{"compound": "In2Al7", "space_group": "P-31m", "method": "WC", "electronic density of states near the Fermi level (within about 0.2 eV) [states/eV per atom]": 0.380}
{"compound": "La2Pd4CuGa3", "space_group": "P-4m2, #115", "method": "PBEsol+SOC", "electronic density of states near the Fermi level (within about 0.2 eV) [states/eV per atom]": 0.694}
{"compound": "Co2IrNi", "space_group": "P4/mmm, #123", "method": "DFT-LDA", "electronic density of states near the Fermi level (within about 0.2 eV) [states/eV per atom]": 1.409, "average vF [10⁵ m/s]": 2.812, "spin polarization near the Fermi level [%]": -5.16, "max. atomic spin moment ms [μ_B]": 1.359}
{"compound": "Mn2Fe2Pd3", "space_group": "Imm2, #44", "system": "[100]–[010] shear strain: +4.5%", "method": "GGA-PBEsol", "remark": "doubtful", "electronic density of states near the Fermi level (within about 0.2 eV) [states/eV per atom]": 0.954, "spin polarization near the Fermi level [%]": 7.74, "max. atomic spin moment ms [μ_B]": 2.507, "strain energy Es [meV per atom]": 9.092, "shearing stress [GPa]": 5.118}